Within HSE12, the (112̄0) face of Be₆NiZn (space group R3̄m, rhombohedral) (t_film = 5.5 Å) (remark: doubtful: it includes the strain energy of another functional's geometry) is found to have a surface energy per unit area of 1.8 J m⁻².
Within DFT-PBEsol, the (110) face of Ti₄TaAl₅ (space group P4/mmm, tetragonal) (t_film = 4.0 Å) is found to have a surface energy per unit area of 1.9 J m⁻².
Within DFT-r2SCAN, the (100) face of CaMgZn₂Al (space group I4̄m2, tetragonal) (t_film = 8.4 Å) is found to have a surface energy per unit area of 1.0 J m⁻².
Within DFT-PBEsol, the (110) face of Li₄UO₅ (space group I4/m, tetragonal) (t_film = 14.2 Å) is found to have a surface energy per unit area of 0.5 J m⁻².
Within DFT-r2SCAN, the (112̄0) face of MgCdZn₂Te₄ (space group P3m1, trigonal) (t_film = 8.8 Å) is found to have a surface energy per unit area of 0.3 J m⁻².
The (100) face of perovskite NaOsO₃ (t_film = 8.0 Å) was studied in r2SCAN+rVV10 (remark: doubtful: it includes the strain energy of another functional's geometry), where its surface energy per unit area equals 1.6 J m⁻².
Within DFT-r2SCAN, the (100) face of Sc₅SbSe₄ (space group Immm, orthorhombic) (t_film = 11.0 Å) is found to have a surface energy per unit area of 0.4 J m⁻².
The (110) face of CrMn₂Si (space group P4/mmm, tetragonal) (t_film = 5.9 Å) was studied in MACE-MPA-0 (machine-learned potential), where its surface energy per unit area equals 2.1 J m⁻².
The (110) face of HfTa₃Si₂ (space group Fmm2, orthorhombic) (t_film = 8.8 Å) was studied in DFT-PBEsol, where its surface energy per unit area equals 2.6 J m⁻².
The (112̄0) face of La₂IrAg (space group R3̄m, rhombohedral) (t_film = 6.3 Å) was studied in r2SCAN+SOC (remark: doubtful: the cells may differ in a second way, such as a distortion that only some of them made, so their differences needn't come from the stated change), where its surface energy per unit area equals 1.0 J m⁻².
The (001) face of V₃CrMn (space group Cmcm, orthorhombic) (t_film = 6.1 Å) was studied in r2SCAN+rVV10, where its surface energy per unit area equals 3.6 J m⁻².
Within DFT-HSE06, the (100) face of SrCo₂GeN (space group Cmcm, orthorhombic) (t_film = 5.8 Å) (remark: doubtful: it includes the strain energy of another functional's geometry) is found to have a surface energy per unit area of 1.4 J m⁻².